Computed values

HSE06 predicts that substitutional N on the O site (N_O) in HfO2 [No. 29] (on the O site with 4 Hf neighbours at a mean 2.18 Å, net spin 0 μB at charge +5 and 1 μB at charge +4, in a metastable form at charge +4) (remark: it has rearranged away from the named sites; one charge is never the lowest (negative U); an unsure charge correction; a lower structure may be missing; such values missed their lab check) has a lattice relaxation energy in charge state +5, starting from the relaxed structure of charge state +4 of 1.43 eV, a Huang-Rhys parameter for charge state +5, from the relaxed geometry of charge state +4 of 69, a ħω_eff, charge state q = +5, along the +5/+4 configuration coordinate of 17 meV, a lattice relaxation energy in charge state +4, starting from the relaxed structure of charge state +5 of 1.35 eV, a Huang-Rhys parameter for charge state +4, from the relaxed geometry of charge state +5 of 62 and a ħω_eff, charge state q = +4, along the +5/+4 configuration coordinate of 18 meV.